Computed values

| crystal | symmetry | system | functional | remark | result |
|---|---|---|---|---|---|
| Ag4Zn5 | I4/mmm | (100) surface, 8.2 Å film | DFT (r2SCAN) | - | average nearest-neighbor distance 2.671 Å; geometric slab thickness excluding atomic radii 6.934 Å; shortest interatomic distance d_min 2.634 Å |
| pyrite-type RuS2 | - | (110) face, 3.9 Å thick film | DFT-PBEsol | - | average nearest-neighbor distance 2.172 Å; geometric slab thickness excluding atomic radii 4.180 Å; shortest interatomic distance d_min 2.157 Å |
| Fe2Co2Ni | R3m | (11-20) face, 7.4 Å thick film | DFT (r2SCAN) | - | average nearest-neighbor distance 2.349 Å; geometric slab thickness excluding atomic radii 6.687 Å; shortest interatomic distance d_min 2.254 Å |
| Pd2Ge | I4/mmm | (101) face, 13.3 Å thick film | DFT (r2SCAN) | - | average nearest-neighbor distance 2.480 Å; geometric slab thickness excluding atomic radii 11.25 Å; shortest interatomic distance d_min 2.422 Å |
| Al4P2AsSb | P3m1 | (11-20) face, 6.0 Å thick film | hybrid DFT (HSE06) | - | average nearest-neighbor distance 2.396 Å; geometric slab thickness excluding atomic radii 4.934 Å; shortest interatomic distance d_min 2.300 Å |
| IrRh2Ni2Al5 | R3m | (11-20) face, 8.3 Å thick film | DFT (r2SCAN) | - | average nearest-neighbor distance 2.478 Å; geometric slab thickness excluding atomic radii 6.434 Å; shortest interatomic distance d_min 2.405 Å |
| YCu2As2 | P-3m1 | (11-20) face, 4.0 Å thick film | DFT (r2SCAN) | - | average nearest-neighbor distance 2.451 Å; geometric slab thickness excluding atomic radii 2.267 Å; shortest interatomic distance d_min 2.364 Å |
| HfPtNiIn | F-43m | (110) face, 4.5 Å thick film | DFT (r2SCAN) | - | average nearest-neighbor distance 2.594 Å; geometric slab thickness excluding atomic radii 2.829 Å; shortest interatomic distance d_min 2.493 Å |
| Ti2Ag | I4/mmm | (101) face, 8.4 Å thick film | DFT (r2SCAN) | - | average nearest-neighbor distance 2.749 Å; geometric slab thickness excluding atomic radii 7.171 Å; shortest interatomic distance d_min 2.648 Å |
| Sc4Zn3Al | R-3m | (11-20) face, 11.7 Å thick film | DFT (r2SCAN) | - | average nearest-neighbor distance 2.844 Å; geometric slab thickness excluding atomic radii 9.705 Å; shortest interatomic distance d_min 2.767 Å |
| NbO | - | slab model of the (110) surface, t ≈ 10 Å, outermost Nb atoms replaced with Sb | DFT-PBEsol | - | average nearest-neighbor distance 2.043 Å; out-of-plane distance between the outermost atoms 9.492 Å; distance from a substituted site to the nearest host atom in the film 2.430 Å |
| BaGa3 | - | slab model of the (10-11) surface, t ≈ 7 Å, outermost Ga atoms replaced with Ge | DFT-PBEsol | - | average nearest-neighbor distance 2.773 Å; out-of-plane distance between the outermost atoms 5.731 Å; distance from a substituted site to the nearest host atom in the film 2.621 Å |
| TiW2CrN2 | P4mm | (110) surface, 4.2 Å film | DFT (r2SCAN) | - | average nearest-neighbor distance 2.072 Å; geometric slab thickness excluding atomic radii 2.339 Å; shortest interatomic distance d_min 1.985 Å |
| AgSbS2 | Pnma | (100) surface, 12.3 Å film | hybrid DFT (HSE06) | - | average nearest-neighbor distance 2.501 Å; geometric slab thickness excluding atomic radii 10.76 Å; shortest interatomic distance d_min 2.402 Å |
| La3Pd6Zn2Al | - | slab model of the (10-10) surface, ~10 Å thick, indexed on the ordered crystal's axes, outermost La replaced by Sc | DFT-PBEsol | doubtful: the cells may differ in a second way, such as a distortion that only some of them made, so their differences needn't come from the stated change | average nearest-neighbor distance 2.596 Å; out-of-plane distance between the outermost atoms 8.389 Å; distance from a substituted site to the nearest host atom in the film 2.762 Å |
| VNbO4 | I41/a | (001) face, 7.6 Å thick film | DFT (r2SCAN) | - | average nearest-neighbor distance 1.889 Å; geometric slab thickness excluding atomic radii 7.018 Å; shortest interatomic distance d_min 1.869 Å |
| CuBr2 | C2/m | sheet, 1 layer | rev-vdW-DF2 | - | average nearest-neighbor distance 2.415 Å; out-of-plane distance between the outermost atoms 3.001 Å; a 3.436 Å; b-axis length 7.214 Å |
| Y2PtAs2 | - | (11-20) film, about 8 Å thick (on the ordered crystal's own axes), with Pd for the outermost Pt | DFT-PBEsol | - | average nearest-neighbor distance 2.664 Å; out-of-plane distance between the outermost atoms 6.763 Å; distance from a substituted site to the nearest host atom in the film 2.522 Å |
| Ba2CuN2 | I4/mmm | (100) face, 4.0 Å thick film | DFT (r2SCAN) | - | average nearest-neighbor distance 2.079 Å; geometric slab thickness excluding atomic radii 2.852 Å; shortest interatomic distance d_min 1.794 Å |
| ordered In0.2Al0.8N | I-4 | (100) face, 7.1 Å thick film | hybrid DFT (HSE06) | - | average nearest-neighbor distance 1.865 Å; geometric slab thickness excluding atomic radii 6.659 Å; shortest interatomic distance d_min 1.810 Å |
| Al2V2O7 | C2/c | (001) face, 14.5 Å thick film | DFT (r2SCAN) | - | average nearest-neighbor distance 1.779 Å; geometric slab thickness excluding atomic radii 13.07 Å; shortest interatomic distance d_min 1.722 Å |
| Ni | - | (110) face, 6.1 Å thick film | DFT-PBEsol | - | average nearest-neighbor distance 2.367 Å; geometric slab thickness excluding atomic radii 4.710 Å; shortest interatomic distance d_min 2.355 Å |
| CsRbTlBi | Imm2 | (010) face, 9.4 Å thick film | DFT (r2SCAN) | - | average nearest-neighbor distance 3.409 Å; geometric slab thickness excluding atomic radii 7.371 Å; shortest interatomic distance d_min 3.041 Å |
| Y4SiSe3 | I4/mmm | (100) face, 14.3 Å thick film | DFT (r2SCAN) | - | average nearest-neighbor distance 2.827 Å; geometric slab thickness excluding atomic radii 11.92 Å; shortest interatomic distance d_min 2.722 Å |